r2SCAN with HSE06 band edges run on cubic zirconium oxysulfide, substitutional erbium impurity at the zirconium site (Er_Zr) (remark: further charges may be stable) finished: ZPL energy for electron capture by the 0 charge state = 3.31 eV
RPA+ on r2SCAN's orbitals run on zircon-type ZrSiO4, H_i migration, +1 charge state (remark: this method missed its lab check) finished: migration energy E_m parallel to [0 0 1] = 0.47 eV
r2SCAN+rVV10 with HSE06 band edges run on monoclinic Al4SnSe7 (space group #7), selenium vacancy defect (Vac_Se), site 2a at 0.37 0.42 0.69 finished: ZPL energy for electron capture by the +2 charge state = 2.13 eV, lattice relaxation energy for electron capture by the +2 charge state = 1.39 eV, mean phonon energy ħω for electron capture at q = +2 = 10 meV, Huang–Rhys factor (lower bound) for electron capture in the +2 charge state = 133.3, classical NMP barrier (e⁻ capture, initial charge state +2) = 0.10 eV, free-to-bound emission peak (radiative electron capture, initial q = +2) = 0.74 eV
hybrid DFT (HSE06) run on rhombohedral GaAlO3 (space group #155), (10-11) slab, O termination above Ga, O and Ga, from the bulk band edges finished: valence band maximum below the vacuum level = 9.16 eV
hybrid DFT (HSE06) run on aluminum nitride, nitrogen–germanium complex (N_i–Ge_Al) (remark: shallow levels aren't counted) finished: maximum stable defect charge q = 2 e
DFT (r2SCAN) run on orthorhombic ordered In0.5Ga0.5N (space group #26), (010) slab, N termination above Ga, from the bulk band edges finished: valence band maximum below the vacuum level = 6.05 eV
DFT (r2SCAN) run on Hf2Ta2C3 (space group C2/m) finished: E_form = -0.88 eV atom⁻¹
r2SCAN+rVV10 with HSE06 band edges run on orthorhombic cesium tetrathioarsenate (space group #62), native sulfur interstitial (S_i) finished: (+/2+) charge transition level above the VBM = 0.38 eV, (+/2+) charge transition level below the CBM = 3.10 eV, (0/+) charge transition level above the VBM = 0.62 eV, (0/+) charge transition level below the CBM = 2.85 eV, (−/0) charge transition level above the VBM = 3.08 eV, (−/0) charge transition level below the CBM = 0.40 eV
DFT (r2SCAN) run on hexagonal Zr3Ti3SiAs2 (space group #189), (10-10) slab, Zr termination above As finished: outward relaxation of surface Zr atoms relative to the slab center = -0.17 Å
hybrid DFT (HSE06) run on Bi0.75Sc0.25VO4 (space group #141), random mixed crystal finished: calculated E_gap with SO coupling = 3.75 eV, calculated E_g bowing factor = 1.45 eV, band gap bowing with SOC = 1.60 eV
hybrid DFT (HSE06) run on AgGaTeSe (space group I212121), (110) surface, ending in AgGaTe2 over Se, from the bulk band edges finished: electron affinity = 4.37 eV
DFT (r2SCAN) run on tetragonal VAuGa (space group #129), (001) slab, Au termination above Ga finished: surface energy = 1.09 J/m²
DFT (r2SCAN) run on Ni15CuAl4 (space group P4/mmm), Cu and Ni on each other's sites, charge: 0 finished: antisite pair formation energy (nearby sites) = -0.09 eV
RPA+ on r2SCAN's orbitals run on zinc-blende ZnS, Ru_i migration, +2 charge state (remark: If the spin changes on the way, to 2 unpaired electrons, the barrier in r2SCAN in the smaller cell could be as low as 1.80 eV; If the spin changes on the way, to 4 unpaired electrons, the barrier in r2SCAN could be as low as 1.71 eV; If the spin changes on the way, to 4 unpaired electrons, the barrier in HSE06 could be as low as 1.87 eV; this method missed its lab check) finished: three-dimensional diffusion barrier = 2.54 eV
DFT (r2SCAN) run on cubic TaW (space group #227), (111) slab, Ta termination above W finished: surface energy = 3.44 J/m²
DFT (r2SCAN) run on GdRh3B2 (space group P6/mmm), (11-21) surface, ending in half a plane of Rh over GdRh2B2 finished: scalar surface stress ½ Tr f (positive if tensile) = 2.3 N/m
DFT (r2SCAN) run on orthorhombic CaRhIn4 (space group #51), (100) slab, In termination above In and CaRhIn finished: work function φ = 4.34 eV
DFT (r2SCAN) run on monoclinic ZrO2 (space group P21/c), vacancy of Zr next to interstitial H finished: metastable (2−/−) charge transition level above the VBM = 1.25 eV, metastable (3−/2−) charge transition level above the VBM = 0.75 eV
r2SCAN with HSE06 band edges run on tetragonal AgCuHgSiSe4 (space group #82), substitutional fluorine impurity at the selenium site (F_Se), in the growth that favours it most (remark: further charges may be stable) finished: E_form (E_F at midgap) = 0.80 eV
r2SCAN with HSE06 band edges run on rhombohedral cadmium cyanamide (space group #166), native nitrogen interstitial (N_i) finished: zero-phonon line (ZPL) for hole capture at q = -1 = 1.94 eV, lattice relaxation energy for hole capture by the -1 charge state = 1.09 eV, mean phonon energy of the q → q + 1 hole-capture transition with q = -1 = 82 meV, classical barrier for nonradiative hole capture in charge state -1 = 0.17 eV, free-to-bound emission peak (radiative hole capture, initial q = -1) = 0.86 eV, free-to-bound emission linewidth at 300 K (hole capture in charge state -1) = 0.73 eV
r2SCAN with HSE06 band edges run on tetragonal SiS2 (space group I-42d), Al on Si's site (remark: further charges may be stable) finished: (−/0) charge transition level above the VBM = 0.94 eV, (−/0) charge transition level below the CBM = 3.26 eV
r2SCAN with HSE06 band edges run on rhombohedral magnesium orthovanadate (space group #166), substitutional lithium impurity at the magnesium site (Li_Mg) (remark: further charges may be stable) finished: (−/0) charge transition level above the VBM = 1.02 eV, (−/0) charge transition level below the CBM = 3.96 eV
r2SCAN+rVV10 with HSE06 band edges run on ThNBr (space group P4/nmm), Th vacancy, in the growth that favours it most finished: defect formation energy at the valence band maximum (q = +2) = 3.03 eV, defect formation energy at the valence band maximum (q = +1) = 4.44 eV, defect formation energy at the valence band maximum (q = 0) = 6.47 eV, defect formation energy at the valence band maximum (q = -1) = 8.66 eV, defect formation energy at the valence band maximum (q = -3) = 11.69 eV, defect formation energy at the valence band maximum (q = -4) = 13.01 eV
DD-RSH-CAM run on triclinic magnesium pyrosulfate (space group #2), substitutional carbon impurity at the oxygen site (C_O), site 2i at 0.22 0.52 0.86 finished: (2−/−) charge transition level above the VBM = 8.90 eV, (2−/−) charge transition level below the CBM = 2.54 eV